[GGA-PBEsol] KOsF6 (potassium hexafluoroosmate(V)) in R-3m: net magnetic moment μ = 0.4 μB per atom
[r²SCAN] hexagonal Mn3Ge in P63/mmc (remark: without LO-TO splitting): ω_max(Γ) = 275 1/cm
[HSE06] BiOPPb4 in I4mm: N(E) within ~0.2 eV of E_F = 0.119 states/eV per atom
[MACE-MPA-0 (machine-learned potential)] Fe2Hf3Ni in P4/mmm: bulk modulus B = 134 GPa
[GGA-PBEsol] GaSi2Zr in I4/mmm: bulk modulus B = 119 GPa
[GGA-PBEsol] YHf2Rh3 in P4/mmm: ΔE_f = -0.8 eV per atom
[GGA-PBEsol] ordered Cs0.5Rb0.5VN2 in F-43m (remark: doubtful): average high-frequency dielectric constant = 19.10, long-wavelength index of refraction (isotropic average) = 4.370
[LDA] As2SeTe2 in P21/m (remark: without LO-TO splitting): ω_max(Γ) = 221 1/cm
[HISS+SOC] AgIn3Sb2Te2 in P-4m2, +2% biaxial strain in the (001) plane: calculated lowest direct band-gap energy E_dir = 0.426 eV, E_strain = 4.868 meV/atom, direction-averaged in-plane stress σ_ip (positive for tension) = 1.131 GPa
[PET-OMat-S (machine-learned potential)] ordered In0.25Ga0.75As0.75Sb0.25 in Pm (remark: without LO-TO splitting): ω_max(Γ) = 234 1/cm
[GGA-PBEsol] BrI5KNa2Y in P1: calculated lowest direct band-gap energy E_dir = 3.438 eV
[LDA] S4VY in I41/amd: volume = 23 Å3/atom